Calculated properties

Pb–Ba–Bi–O glass (24.4 at.% Pb, 19.5 at.% Ba, 4.9 at.% Bi and 51.2 at.% O) by r²SCAN+rVV10 (remark: a learned potential made the glass) -> average Born effective charge of Ba 2.73 e, average Born effective charge of Bi 3.09 e, average Born effective charge of O -2.45 e, average Born effective charge of Pb 2.32 e
Zn–Si–In–O glass (20.4 at.% Zn, 12.5 at.% Si, 8.7 at.% In and 58.4 at.% O) by r²SCAN+rVV10 (remark: a learned potential made the glass) -> average Born effective charge of In 3.18 e, average Born effective charge of O -1.89 e, average Born effective charge of Si 3.17 e, average Born effective charge of Zn 2.12 e
Zr–La–Al–Si–O glass (13.6 at.% Zr, 11.4 at.% La, 9.2 at.% Al, 2.6 at.% Si and 63.2 at.% O) by r²SCAN+rVV10 (remark: a learned potential made the glass) -> average Born effective charge of Al 2.83 e, average Born effective charge of La 4.15 e, average Born effective charge of O -2.34 e, average Born effective charge of Si 3.32 e, average Born effective charge of Zr 4.83 e
SiC0.435N0.739 glass (2.993 g/cm3) by r²SCAN+rVV10 (remark: a learned potential made the glass) -> average Born effective charge of C -2.42 e, average Born effective charge of N -2.75 e, average Born effective charge of Si 3.08 e
amorphous C86B8H6 at 3.199 g/cm³ by r²SCAN+rVV10 (remark: a learned potential made the glass; the glass is under strong stress) -> average Born effective charge of B 1.02 e, average Born effective charge of C -0.10 e, average Born effective charge of H 0.03 e
amorphous As5Se51S44 by r²SCAN+rVV10 (remark: a learned potential made the glass) -> average Born effective charge of As 1.67 e, average Born effective charge of S -0.22 e, average Born effective charge of Se 0.05 e
In–Sn–Ge–O glass (26.4 at.% In, 9.4 at.% Sn, 1.9 at.% Ge and 62.3 at.% O) by r²SCAN+rVV10 (remark: a learned potential made the glass) -> average Born effective charge of Ge 3.45 e, average Born effective charge of In 3.29 e, average Born effective charge of O -2.10 e, average Born effective charge of Sn 4.01 e
Al–B–O glass (20 at.% Al, 20 at.% B and 60 at.% O) by r²SCAN+rVV10 (remark: a learned potential made the glass) -> average Born effective charge of Al 2.80 e, average Born effective charge of B 2.21 e, average Born effective charge of O -1.67 e